First-principles data

NbVW2Si2C6 in Cm / BEEF-vdW (remark: doubtful: it includes the strain energy of another functional's geometry) / mixing energy relative to NbWSiC3 and VWSiC3 in the P3m1 structure -11.45 meV atom⁻¹